Calculated properties

formula & system & functional & remark & result \\
\hline
substrate-free Hf₀.₅Zr₀.₅O₂ film with a thickness of 7 cation layers, cut parallel to the (010) plane of the polar Pca21 crystal & polar axis c, Hf and Zr in alternate planes, bare & one-shot HSE06 on r2SCAN+rVV10 orbitals and geometries & not checked against measurements; the k-mesh can miss a band edge & electron affinity (from the bulk band edge, face with the higher vacuum level) 2.74 eV; electron affinity (from the bulk band edge, face with the lower vacuum level) 2.66 eV \\
unsupported 8-cation-layer HfO₂ (101) slab cleaved from the centrosymmetric orthorhombic Pbcn phase & indexed on a 4.9 × 5.7 × 5.2 Å cell, bare & r2SCAN+rVV10 & not checked against measurements; the k-mesh can miss a band edge & electron affinity (from the bulk band edge, mean of both faces) 1.83 eV \\